First-principles data

Crystal & Space group & System & Functional & Remark & Result \\
\hline
Ag$_2$CuAl & Pmm2, orthorhombic & - & PBE & - & electronic density of states near the Fermi level (within about 0.2 eV) 0.325 states/eV per atom \\
H$_4$MnO$_2$Br$_2$ & C2/m, monoclinic & under uniaxial strain of +1% in the [010] direction & HSE06 & not the ground state & maximum local spin moment 4.585 μ_B \\